Simulation summary

Crystal & Symmetry & Functional & Result & experiment \\
\hline
LiMgOs₂O₈ & Cmmm & DFT-r2SCAN & density ρ 6.85 g/cm^3; decomposition energy ΔE_d (compound minus competing phases) 22 meV atom⁻¹; cohesive energy 5.05 eV atom⁻¹; total DOS at the Fermi energy 0.10 per eV per atom & - \\
rutile-type CoF₂ & - & r²SCAN+rVV10 & density ρ 4.70 g/cm^3; decomposition energy ΔE_d (compound minus competing phases) -321 meV atom⁻¹; cohesive energy 4.51 eV atom⁻¹ & density = 4.46 g/cm³ (tetragonal), cohesive energy = 4.37 eV per atom (heats of formation) \\
BaIr₂P₂ & I4/mmm & DFT-r2SCAN & density ρ 9.70 g/cm^3; cohesive energy 5.59 eV atom⁻¹; total DOS at the Fermi energy 0.49 per eV per atom & - \\
Rb2KAu7 & R3m & DFT-r2SCAN & density ρ 9.84 g/cm^3; decomposition energy ΔE_d (compound minus competing phases) 58 meV atom⁻¹; cohesive energy 2.89 eV atom⁻¹; total DOS at the Fermi energy 0.24 per eV per atom & - \\
LuOBr & R-3m & r²SCAN+D4 & density ρ 7.54 g/cm^3; decomposition energy ΔE_d (compound minus competing phases) -75 meV atom⁻¹ & - \\
Na₂AuAs & Cmcm & r²SCAN+rVV10 & density ρ 6.01 g/cm^3; cohesive energy 2.84 eV atom⁻¹ & - \\
NaCuSe & P6₃mc & DFT-r2SCAN & density ρ 4.06 g/cm^3; decomposition energy ΔE_d (compound minus competing phases) 93 meV atom⁻¹; cohesive energy 3.17 eV atom⁻¹ & - \\
Zr₂Ti₃CuSb₃ & P6₃/mcm & r²SCAN+rVV10 & density ρ 7.42 g/cm^3; decomposition energy ΔE_d (compound minus competing phases) 72 meV atom⁻¹; cohesive energy 4.95 eV atom⁻¹; total DOS at the Fermi energy 0.56 per eV per atom & - \\
Pt3Sc2S6 & C2/m & r²SCAN+D4 & density ρ 6.67 g/cm^3; decomposition energy ΔE_d (compound minus competing phases) 215 meV atom⁻¹ & - \\
SrHg₂Tl & Fm3̄m & DFT-r2SCAN & density ρ 10.37 g/cm^3; cohesive energy 1.62 eV atom⁻¹; total DOS at the Fermi energy 0.51 per eV per atom & - \\
NaMgBe₃F₉ & R3 & DFT-r2SCAN & density ρ 2.21 g/cm^3; decomposition energy ΔE_d (compound minus competing phases) 30 meV atom⁻¹; cohesive energy 5.07 eV atom⁻¹ & - \\
(PHF₂)(HPOF₂) & P1̄ & r²SCAN+rVV10 & density ρ 2.11 g/cm^3; decomposition energy ΔE_d (compound minus competing phases) 118 meV atom⁻¹; cohesive energy 3.82 eV atom⁻¹ & - \\
Co₃H & Immm & DFT-r2SCAN & density ρ 8.66 g/cm^3; decomposition energy ΔE_d (compound minus competing phases) 91 meV atom⁻¹; cohesive energy 4.04 eV atom⁻¹; total DOS at the Fermi energy 0.77 per eV per atom & - \\
NaScRhAs & F4̄3m & r²SCAN+rVV10 & density ρ 6.39 g/cm^3; decomposition energy ΔE_d (compound minus competing phases) 339 meV atom⁻¹; cohesive energy 4.19 eV atom⁻¹ & - \\
LuTaO₄ & I4₁/a & DFT-PBE & density ρ 9.50 g/cm^3; decomposition energy ΔE_d (compound minus competing phases) 18 meV atom⁻¹; cohesive energy 7.33 eV atom⁻¹ & LuTaO4 (phase not stated): density = 9.75 g/cm³ \\
ZnWTeO₆ & I222 & DFT-r2SCAN & density ρ 5.89 g/cm^3; decomposition energy ΔE_d (compound minus competing phases) 65 meV atom⁻¹; cohesive energy 4.91 eV atom⁻¹ & - \\